Calculated properties

PbRu2ZrO6 [R3], Ag substituting for Pb, 1 in 4; PBEsol; substitutional energy 1.33 eV
copper nickel zinc telluride Cu2NiZnTe4 [#121], Bi substitutional on Te, 1 in 16; r2SCAN; substitutional energy 1.05 eV
scandium hafnium antimonide ScHfSb [#129], Mg substitutional on Sc, 1 in 8; BLYP (remark: doubtful: it includes the strain energy of another functional's geometry); substitutional energy 0.68 eV
Mg7Ga4 intermetallic [#187], Si substitutional on Ga (11-fold site), 1 in 12; PBEsol; substitutional energy 0.16 eV
thallium lead bromide TlPbBr3 [#63], Se substitutional on Br (2-fold site), 1 in 18; HSE06; substitutional energy 2.15 eV
strontium calcium silicide Sr9CaSi6 [#12], Ba substitutional on Sr (4-fold site), 1 in 18; r2SCAN+SOC; substitutional energy 0.29 eV
barium chromium sulfide Ba3Cr2S6 [#167], As substitutional on S, 1 in 24; PBEsol (remark: not the ground state); substitutional energy 2.07 eV
Al5GaP3Sb3 [#25], N substitutional on P (site 2 of 2), 1 in 6; r2SCAN+rVV10 (remark: doubtful: it includes the strain energy of another functional's geometry); substitutional energy 0.16 eV